First-principles data

DFT (r2SCAN) gives Y6GeSe2S3 (C2/m) an E_f of -2.04 eV atom⁻¹.
r²SCAN+rVV10 predicts that C13H13BrO3 (Cc) has an E_f of -0.18 eV atom⁻¹.